{"compound": "CsTeF₅", "space_group": "Pbcm, #57", "system": "(112) surface", "method": "r²SCAN+rVV10", "surface energy [J/m2]": 0.21}
{"compound": "A15 Nb3Sn", "space_group": "Pm-3n", "system": "(321) surface", "method": "r2SCAN", "surface energy [J/m2]": 2.11}
{"compound": "Mg2CdSe3", "space_group": "Cmc21", "system": "(110) surface", "method": "r²SCAN+rVV10", "surface energy [J/m2]": 0.53}
{"compound": "LiBa₁₆Cu₃₁O₃₂", "space_group": "C2/m, #12", "system": "(310) surface", "method": "r2SCAN", "surface energy [J/m2]": 0.74}
{"compound": "Li2RuO3", "space_group": "C2/m", "system": "(131) surface", "method": "r2SCAN", "surface energy [J/m2]": 1.02}
{"compound": "AlIr₂O₆", "space_group": "P4₂/mnm, #136", "system": "(103) surface", "method": "r2SCAN", "surface energy [J/m2]": 2.04}
{"compound": "Hf₂Si", "space_group": "I4/mcm, #140", "system": "(321) surface", "method": "r2SCAN", "surface energy [J/m2]": 2.47}
{"compound": "MgAl2GeN4", "space_group": "I-42m", "system": "(103) surface", "method": "PBEsol", "surface energy [J/m2]": 2.45}
{"compound": "LaPO", "space_group": "P21/m", "system": "(11-1) surface", "method": "r2SCAN", "surface energy [J/m2]": 0.59}
{"compound": "Sc₄GaS₂", "space_group": "Cmcm, #63", "system": "(130) surface", "method": "r²SCAN+rVV10", "surface energy [J/m2]": 1.12}
{"compound": "Bi₂₄AuSb₇S₄₈", "space_group": "P1, #1", "system": "(111) surface", "method": "r²SCAN+rVV10", "remark": "may be polar", "surface energy [J/m2]": 0.31}
{"compound": "Ta4Ni2N", "space_group": "Fd-3m", "system": "(211) surface, no spin", "method": "r2SCAN", "surface energy [J/m2]": 3.01}
{"compound": "Hf₆FeGa₂", "space_group": "P6̄2m, #189", "system": "(101̄0) surface, spin polarization neglected", "method": "PBEsol", "surface energy [J/m2]": 1.95}
{"compound": "ZrTi₂O₆", "space_group": "P1, #1", "system": "(110) surface", "method": "r2SCAN", "surface energy [J/m2]": 1.26}
{"compound": "Zr₅Sb₃S", "space_group": "P6₃/mcm, #193", "system": "(101̄2) surface", "method": "r2SCAN", "surface energy [J/m2]": 1.13}
{"compound": "Hg₈Zn₃ReTe₁₂", "space_group": "P1, #1", "system": "(011) surface", "method": "r²SCAN+rVV10", "surface energy [J/m2]": 0.32}
{"compound": "Mn2Al5", "space_group": "P63/mmc", "system": "(10-10) surface", "method": "r2SCAN", "surface energy [J/m2]": 1.60}
{"compound": "RuBe₃", "space_group": "I4/mmm, #139", "system": "(101) surface", "method": "r2SCAN", "surface energy [J/m2]": 2.61}
{"compound": "anti-CdCl2-type Y₂C", "system": "(101̄7) surface", "method": "r²SCAN+rVV10", "surface energy [J/m2]": 1.14}
{"compound": "Ta₈B₁₁", "space_group": "Imm2, #44", "system": "(123) surface", "method": "r2SCAN", "surface energy [J/m2]": 2.99}
{"compound": "orthorhombic Sr₂Ge", "space_group": "Pnma, #62", "system": "(102) surface", "method": "r2SCAN", "surface energy [J/m2]": 0.68}
{"compound": "HfTa₇Nb₈C₁₆", "space_group": "P1̄, #2", "system": "(103̄) surface", "method": "r2SCAN", "surface energy [J/m2]": 1.66}
{"compound": "ScNbP", "space_group": "Pnma, #62", "system": "(210) surface", "method": "r2SCAN", "surface energy [J/m2]": 1.84}
{"compound": "U3Ge", "space_group": "Pm-3m", "system": "(111) surface", "method": "r2SCAN", "surface energy [J/m2]": 1.37}
{"compound": "Zr3Ag4", "space_group": "I4/mmm", "system": "(107) surface", "method": "r2SCAN", "surface energy [J/m2]": 1.57}
{"compound": "Bi3SbTe6", "space_group": "Cm", "system": "(100) surface", "method": "r²SCAN+D4", "surface energy [J/m2]": 0.13}
{"compound": "BaPtGe₃", "space_group": "I4mm, #107", "system": "(103) surface", "method": "r2SCAN", "surface energy [J/m2]": 0.81}
{"compound": "Ca3Al2O6", "space_group": "I4/mmm", "system": "(102) surface", "method": "r²SCAN+rVV10", "surface energy [J/m2]": 1.46}
{"compound": "Cd₂Si₂Sb₃P", "space_group": "C2, #5", "system": "(210) surface", "method": "r2SCAN", "surface energy [J/m2]": 0.56}
{"compound": "K₂LiTa₆O₁₂(PO₄)₃", "space_group": "P1, #1", "system": "(100) surface", "method": "r2SCAN", "remark": "may be polar", "surface energy [J/m2]": 0.95}
{"compound": "In₂AlSb₃", "space_group": "I4̄m2, #119", "system": "(116) surface", "method": "r²SCAN+rVV10", "surface energy [J/m2]": 0.61}
{"compound": "Ge2Te2S", "space_group": "Cmc21", "system": "(131) surface", "method": "r²SCAN+rVV10", "surface energy [J/m2]": 0.36}